Computed values

wurtzite GaN [P63mc], lithium–hydrogen defect pair (Li_Ga–H_i), charge -1, atom: Ga with 4 N at 1.91 to 1.97 Å and 1 Li at 2.66 Å, 2.7 Å from the defect
functional: r²SCAN
net Bader charge on Ga in the ground state: 1.59 e
defect-induced change in the Bader charge on gallium: -0.02 e

monoclinic ZrO2 [P21/c], zirconium-site molybdenum (MoZr), charge -1, spin 3/2, about C1 symmetry, nucleus: Zr with 7 O at 2.06 to 2.27 Å, 3.18 Å from the atom with the most spin
functional: DD-PBE0 on HSE06 geometries
remark: hardly checked against measurements for such a metal; the isotropic part is numerically unsure by about 3 MHz; the isotropic part lacks core polarization
isotropic ⁹¹Zr HFCC: -4.32 MHz